A silicon substitutional on germanium (SiGe) in Ga2InBaGe (space group C2) (1 of 5 replaced) was studied in SG4, where its average DOS within approximately ±0.4 eV of the Fermi level equals 0.372 states/eV per atom.

Within DFT-r2SCAN, In3Sn2Mg19 (space group P1) (near pair) is found to have a closest separation of the Sn atom pair of 3.339 Å.

Within r2SCAN+D3(BJ), a neutral indium monovacancy (VIn) (site 2 of 2) in AlIn3As2Sb2 (space group Fmm2) (pure-element reservoirs, 32-atom supercell) is found to have an energy of formation of 3.00 eV.

Within DFT-r2SCAN, Nb2Cu3Al (space group P63/mmc) is found to have a lattice parameter a of 4.956 Å, a cell length c of 7.931 Å, a mass per unit volume of 7.942 g/cm^3, a nearest-neighbor distance averaged over all atoms of 2.567 Å and a minimum interatomic distance of 2.410 Å.

Within DFT (LDA), SnRhIrHf (space group I-4m2) (remark: doubtful: the average over energy may be far from the value at the Fermi level itself, and can even change the other way) is found to have an average DOS within approximately ±0.4 eV of the Fermi level of 0.534 states/eV per atom.

Within DFT-HSE06, a ZnLa2Ca(0 0 1) slab (space group Immm) (12.3 Å thick film) is found to have a WF of 2.52 eV.

A neutral gallium monovacancy (VGa) (site 3 of 3) in Al2Ga3N4P (space group Cm) (30-atom simulation cell) was studied in AM05 (remark: doubtful: the result may have an error that comes from the set-up or the analysis), where its maximum site-projected spin moment equals 0.225 μB.

Within DFT-PBEsol, Cu3VO6 (space group Cmc21) is found to have a GH of 27.64 GPa, a Hill-averaged Young's modulus of 70.11 GPa, a maximum site-projected spin moment of 0.550 μB, a ν (Hill average) of 0.268, a polycrystalline longitudinal sound velocity of 4.417 km s⁻¹ and an isotropic aggregate VS of 2.486 km s⁻¹.